Simulation summary

TiGeO4 (Pnc2, no. 30)
functional: DFT (PBEsol)
mean atomic volume: 9.7 A^3/atom

cubic trilithium antimonide
functional: PET-OMat-S (machine-learned potential)
remark: without LO-TO splitting
highest optical phonon frequency at Γ: 333 cm-1

4H-SiC (P63mc)
functional: DFT-LDA
formation energy: -0.28 eV/atom
expt.: formation enthalpy = -66.6 kJ/mol (4H)

B20 ruthenium monosilicide
functional: DFT-LDA
VRH shear modulus G: 111.8 GPa
Young's modulus E in the Hill approximation: 290.3 GPa
elastic tensor component C11: 339.6 GPa
elastic tensor component C12: 190.0 GPa
elastic tensor component C44: 146.4 GPa

TiSi3O8 (P-4m2, no. 115), under uniaxial strain of +2% in the [001] direction, other dimensions fixed
functional: r2SCAN meta-GGA
energy relative to the unstrained structure: 4.043 meV atom⁻¹
tension-positive uniaxial stress: 3.466 GPa

CuPt-ordered In0.5Ga0.5Sb, +2% axial strain in the [0001] direction
functional: DFT (PBE)
energy relative to the unstrained structure: 2.883 meV atom⁻¹
tension-positive uniaxial stress: 1.430 GPa

erbium vanadium cobalt hydride (ErV2CoH6) (Amm2, no. 38)
functional: DFT-LDA
remark: not the ground state
electronic density of states near the Fermi level (within about 0.2 eV): 1.405 states/eV per atom
spin polarisation near the Fermi level: -63.03 %
largest local spin magnetic moment μ_spin: 2.476 μB

copper hafnium sulfide (Cu4HfS4) (I-42m, no. 121)
functional: DFT (PBEsol)
remark: doubtful
orientationally averaged effective hole mass (harmonic average): 1.173 m₀

scandium gallium oxide (ScGaO3) (R32, no. 155), -1.2% (0001) biaxial strain
functional: DFT (PBE)
energy relative to the unstrained structure: 3.692 meV atom⁻¹
average of the two in-plane principal stresses (tension taken as positive): -4.508 GPa

tetragonal Ruddlesden-Popper Sr3Hf2O7 (I4/mmm), at 3 GPa
functional: DFT (PBEsol)
theoretical minimum vertical band gap: 3.772 eV

magnesium nickel iridium oxide (MgNi3Ir4O12) (Im-3, no. 204)
functional: PBE+U
net spin moment: 0.40 μ_B/atom

LiMn2N2F2 (Cm, no. 8), -0.5% (001) biaxial strain
functional: PBE+U
remark: not the ground state
largest local spin magnetic moment μ_spin: 4.089 μB